Computed values

compound; case; method; remark; result
amorphous SnO2; Ti on Sn's site, mean over sites; HSE06; "this method failed its lab check; a learned potential made the glass"; "E(0/+) - E_VBM 0.93 eV; E_CBM - E(0/+) 1.37 eV"
amorphous Ge0.36Se0.42S0.22; -; r2SCAN+rVV10; "a learned potential made the glass; its conductivities tend to be high"; "k_min(300 K) in the Cahill-Pohl model 0.30 W/(m K); high-T Cahill-Watson-Pohl minimum thermal conductivity 0.30 W/(m K); longitudinal acoustic velocity 2.45 km s⁻¹; transverse elastic wave velocity 1.36 km s⁻¹"